DFT results

BrIP2Sr4 in R-3m by PBEsol -> bulk elastic modulus 32 GPa
AgC2Rb in P4/mmm by HSE06 -> lowest zone-center optical phonon frequency (negative if imaginary) 44.59 1/cm
AlGa2Sr4 in R-3m by r²SCAN -> calculated density 3.623 g/cm³, average nearest-neighbor distance 3.348 Å, a-axis lattice constant 5.505 Å, length of lattice vector c 27.08 Å, average distance from the Sr site to its first coordination shell 3.550 Å
Cu2HfS4Zn in I-42m, +1.6% biaxial strain in the (001) plane by r²SCAN (remark: without LO-TO splitting) -> highest optical phonon frequency at Γ 368 1/cm
AuCuIn2Se4 in I-4 by r²SCAN -> volume per atom 26.1 Å³ per atom
InZr4 in I4/m by r²SCAN -> calculated E_gap 0.00 eV
Ga2In2SSe3 in Pm by rVV10 -> ΔHf -0.54 eV/atom
alpha-NaFeO2-type HfN2Sr by TASK -> calculated direct band gap 1.855 eV
Al5N6Sc in P-4m2, +1.6% biaxial strain in the (110) plane, other dimensions held by PBEsol -> calculated direct band gap 2.671 eV
HfSTe in P-3m1 by LDA -> average DOS within approximately ±0.2 eV of the Fermi level 0.295 states/eV per atom
CrTi2 in Cmcm, -1% biaxial strain in the (001) plane by SevenNet-l3i5 (machine-learned potential) -> lowest zone-center optical phonon frequency (negative if imaginary) 114.8 1/cm
Al5CoNi in Cm by PBEsol -> bulk elastic modulus 116 GPa
Br6Cs2MnSr in P-3m1 by PET-OMat-S (machine-learned potential) -> GH 3.48 GPa, E_VRH 9.07 GPa, elastic stiffness constant C11 12.58 GPa, elastic stiffness constant C12 4.55 GPa, elastic stiffness constant C13 2.92 GPa, elastic stiffness constant C33 24.40 GPa
In5NP3As in Imm2, -1% uniaxial strain along [100] by r²SCAN -> maximum distance from N to its first-shell neighbors 2.283 Å, mean lateral strain ε_lat 0.304 %
K4PdPtS4 in Cm by PBEsol (remark: doubtful) -> conduction-band effective mass 0.85 m₀
AsB in P63/mmc by RPA@r2SCAN -> energy relative to zinc blende 1130 meV atom⁻¹
Cu2C4N2H4IBr in P1 by LDA (remark: doubtful: it includes the strain energy of another functional's geometry) -> ΔHf -0.18 eV/atom
Au2Hf in I4/mmm by PET-OMat-S (machine-learned potential) (remark: without LO-TO splitting) -> highest optical phonon frequency at Γ 141 1/cm
In2CF2 in P-3m1 by r²SCAN (remark: without LO-TO splitting) -> highest optical phonon frequency at Γ 472 1/cm
GeIn2Te in I-42d, +1.6% biaxial strain in the (001) plane, other dimensions held by HSE06 -> calculated E_gap 0.26 eV
Mo3Nb4Pt in Pmmm, +4.5% biaxial strain in the (001) plane, other dimensions held by PBEsol (remark: without LO-TO splitting) -> highest optical phonon frequency at Γ 215 1/cm
BaIn2 in Imma, +0.75% biaxial strain in the (001) plane by HSE06 -> average DOS within approximately ±0.2 eV of the Fermi level 0.154 states/eV per atom, energy relative to the unstrained structure 0.759 meV atom⁻¹, average in-plane normal stress (+ tensile, − compressive) 0.472 GPa
In3Rh2 in P-3m1 by LDA -> ΔHf -0.38 eV/atom
Br5Cs2MoO in I4mm by AM05 -> conduction-band effective mass 1.42 m₀